DFT results

clean (110) facet of W, reaction HfCp(NMe2)3 → C11H22HfN3* + H* (by C-H scission; HfCp(NMe2)3 = (cyclopentadienyl)tris(dimethylamido)hafnium) at a full inhibitor layer of HCOOH (bound by HCOOH → CHO2* + ½ H2; 7.4 per nm²), less one molecule per cell,, 10 Pa gas pressure, 1.48 nm² cell by transition-state theory on optB88-vdW//r2SCAN+rVV10 (remark: not checked against measurements; with estimated vibrations) → activation energy of the reaction from the adsorbed state, from the local Arrhenius slope at 250 °C 0.87 eV, decadic logarithm of the rate coefficient in s⁻¹ for reaction out of the adsorbed state at 250 °C -0.2, decadic logarithm of the reaction probability per incident molecule at 250 °C -9.0
γ-Cu9Al4 by rev-vdW-DF2 → highest phonon wavenumber, LO-TO splitting not included 341 cm-1, ZPE 0.034 eV atom⁻¹, lattice vibrational entropy at T = 298 K per mol of formula units 413.4 J/(mol K)
beta-Si3N4 (0001) surface, 6.0 NH2/nm² + 6.0 NH/nm², reaction N-H* + N-SiHCl2* → (N)2SiHCl* + HCl (later ligand exchange; following N-H* + SiHCl3 → N-SiHCl2* + HCl; the grafted Si is bonded to one NH of the surface), 1.50 nm² simulation cell by r2SCAN+rVV10 (remark: the saddle covers only a later part of the step) → d(Si–N) at the TS (bond formed) 1.99 Å, TS bond length of the N–H bond that is cleaved 1.39 Å, TS bond length of the Si–Cl bond that is cleaved 3.89 Å, ν_i(TS), lower bound 1085 cm-1
HI adsorbed on Mo(321) by rev-vdW-DF2 (remark: this method missed its lab check) → adsorption energy E_ads (negative = bound) -0.97 eV
low-density amorphous structure of InGaZnO4 at 4.75 grams per cubic centimetre, In atom (bonded to 4 O; to 5 O without the defect; 2.51 Å from the defect) at an O vacancy holding one H (charge +1; as H on metal; the missing O was bonded to 2 In and 1 Zn; nearest metals In at 2.1 Å, Zn at 2.5 Å, In at 2.6 Å, Zn at 2.9 Å and Zn at 3.7 Å) by HSE06 on r2SCAN geometries (remark: such values missed their lab check, which had only other elements; a learned potential made the glass) → ¹¹⁵In C_Q -356 MHz
silicon (100)-(2×1) with a single hydrogen on each dimer atom, etch step (*Ge)(*Si)(*SiH)SiH + HCl(g) → (*Ge)(*Si)SiHCl + *SiH2 (HCl breaking the Si-Si dimer bond; Ge in place of one of the site's Si neighbours), in-plane supercell area: 1.18 nm2 by r2SCAN+rVV10 (remark: not checked against measurements) → pre-reaction adsorption energy, negative for a bound state -0.14 eV, E(product) − E(separated reactants) -0.96 eV
Al3Li [Pm-3m, no. 221], random substitution of lithium by aluminum, concentration 23% on the lithium sublattice, 5.8 per 100 sites overall by GGA-PBEsol → root mean square deviation (RMSD) of atomic positions from the lattice sites 0.01 Å, largest principal strain against the perfect crystal at equal volume (in any cell, uncertain by up to 2 points) 0.4 %
P on Se's site in free-standing monolayer 1T-HfSe2 by HSE (remark: a shallow level, mostly set by the cell's size; depends on the cell's size; one charge is never the lowest in HSE06 (negative U); such values missed their lab check) → (-/0) level relative to the valence band maximum 0.23 eV, (-/0) level's depth below the conduction band minimum 1.13 eV, (0/-1) charge transition level relative to the vacuum level -5.90 eV
gas-phase dissociative ionization e⁻ + Fe(CO)4(CNMe) → Fe(CO)4⁺ + CNMe + 2 e⁻, CNMe: methyl isocyanide by B2GP-PLYP-D3(BJ)//ωB97X-D3(BJ) (remark: this method's mean absolute error is over its lab check's limit; the double hybrid and the other functionals disagree; a ground state's spin is unsure) → thermodynamic threshold energy at 0 K 11.14 eV
F2/chlorinated m-HfO2(-111) with 2.3 terminal + 6.9 bridging Cl nm⁻², coverage 0.76 per nm², reacted: split into 2 × F (on Hf), 1 F-F bond opened by rev-vdW-DF2//r2SCAN+rVV10 (remark: not checked against measurements; other products may be lower) → adsorption energy of the reacted state relative to the gas-phase molecule (negative if exothermic) -4.82 eV
HfPdGa [P-62c, no. 190], after r2SCAN structural relaxation by HSE → specific Sharvin conductance, (0001) plane 0.268 ×10¹⁵ S/m², specific Sharvin conductance, (10-10) plane 0.0905 ×10¹⁵ S/m², specific Sharvin conductance, (11-20) plane 0.0933 ×10¹⁵ S/m², specific Sharvin conductance, (10-11) plane 0.194 ×10¹⁵ S/m²
amorphous In-Ga oxide (In:Ga = 1:5), O atom (bonded to 3 Ga; 3.96 Å from the defect) at interstitial H (charge -1; as a hydroxyl; nearest metals Ga at 2.5 Å, In at 2.6 Å, Ga at 2.7 Å, Ga at 3.0 Å and Ga at 3.1 Å) by LAK on r2SCAN geometries (remark: such values missed their lab check; a learned potential made the glass; metals trap two of the electrons, and in HSE06 such forms are almost never as stable as charge +1) → NQCC C_Q for ¹⁷O 6.47 MHz
porous organosilicate glass (SiCOH) with a CH3:Si ratio of 2:3 (Si27C18O45H54 model), reaction Si-O + NH3 → Si-NH2 + H-O of one molecule with one Si-O bond, reaction product for one scissile bond of 1.64 Å, chosen for a low-energy TS, Si under attack linked to 3 O and 1 C, leaving-group O linked to 2 Si at 128° to that bond by r2SCAN+rVV10 (remark: the glass is a bond-switching model) → distance of the departing oxygen atom from the attacked silicon atom 3.32 Å, internuclear distance r between the attacked silicon and the nitrogen of the attacking molecule 1.74 Å, r(N_mol···H_transferred) 1.77 Å, internuclear distance r from the migrating H to the leaving-group O 0.99 Å
InF3(01-12), reaction In* + F* + CH4(g) → In(CH3)* + HF(g) at a top In atom (originally bonded to 6 F), 1.17 nm² cell by r2SCAN+rVV10 (remark: not checked against measurements) → ligand uptake energy (negative = exothermic) 1.69 eV
SiO2/Si3N4, Si atom (bonded to 3 O at 1.60 to 1.66 Å and 1 N at 1.69 Å; 1.1 Å into the amorphous Si3N4 from the interface) in a stack by PBEsol ΔSCF on HSE06 geometries (remark: atoms' shifts narrowly missed their lab check; one small model of the interface; the frozen core made Si's shifts 12% too large in test molecules) → ΔE_B(Si 2p) referenced to the average line position inside the a-Si3N4 layer 0.76 eV, initial-state shift ΔE_B of the Si 2p level relative to its mean in the interior of the amorphous Si3N4 0.25 eV, screening contribution to the Si 2p binding energy shift relative to the average in the amorphous Si3N4 interior 0.51 eV
otherwise clean (10-10) surface of wurtzite ZnO at an adsorbed hydrogen coverage of 8.9 atoms nm⁻², removal of one surface atom as H2O(g), in-plane supercell area: 1.34 nm2 by RPBE//r2SCAN+rVV10 (remark: not checked against measurements; an upper bound) → removal energy of the most easily removed site found, with surface species providing any ligands 0.84 eV